orthorhombic Al-Ni compound Al3Ni in Pnma, no. 62, added Al atom, having taken the site of one Ni, which it pushed off | RPBE + defect scattering theory (remark: not checked against measurements; less reliable, as a host atom has left its site) | orientationally averaged specific residual resistivity (dilute limit): 18.4 μΩ cm per at.%
orthorhombic zirconium disilicide in Cmcm, no. 63, added Cl atom, having taken the site of one Si, which it pushed off | LAK + defect scattering theory (remark: not checked against measurements; a host atom left its site as it relaxed; another form has nearly the same energy) | orientationally averaged specific residual resistivity (dilute limit): 70.7 μΩ cm per at.%
Pt2Al3 in P-3m1, interstitial N, having pushed one Pt off its site | RPBE + defect scattering theory (remark: not checked against measurements; less reliable, as a host atom has left its site; spin-orbit coupling would change it) | orientationally averaged specific residual resistivity (dilute limit): 42.3 μΩ cm per at.%
hexagonal Al-W compound Al5W in P6322, no. 182, N_i–V_W | r2SCAN + defect scattering theory (remark: not checked against measurements; only the initial slope, as a whole at.% may add far less) | orientationally averaged specific residual resistivity (dilute limit): 109 μΩ cm per at.% | Δρ_0,a/c in the dilute limit: 93.6 μΩ cm per at.% | out-of-plane (c-axis) residual resistivity per at.%, dilute limit: 140 μΩ cm per at.%
tetragonal titanium trialuminide in I4/mmm, no. 139, O_i–V_Al, vacancy on the 4d Al site, in a hole beside the vacant site, D022 structure | LAK + defect scattering theory (remark: not checked against measurements) | orientationally averaged specific residual resistivity (dilute limit): 26.5 μΩ cm per at.%
Al in Fm-3m, interstitial N next to a vacancy of Al | LAK + defect scattering theory | Δρ_0/c in the dilute limit: 5.56 μΩ cm per at.%
cubic platinum dialuminide in Fm-3m, no. 225, added Cl atom, having taken the site of one Pt, which it pushed off | RPBE + defect scattering theory (remark: not checked against measurements; less reliable, as a host atom has left its site) | Δρ_0/c in the dilute limit: 17.5 μΩ cm per at.%
rhombohedral Al-Mo compound Al5Mo in R-3c, no. 167, N_i–V_Al, vacancy on the 18e Al site | r2SCAN + defect scattering theory (remark: not checked against measurements; probably only metastable against splitting into two defects) | orientationally averaged specific residual resistivity (dilute limit): 30.6 μΩ cm per at.% | Δρ_0,a/c in the dilute limit: 33.0 μΩ cm per at.% | out-of-plane (c-axis) residual resistivity per at.%, dilute limit: 25.9 μΩ cm per at.%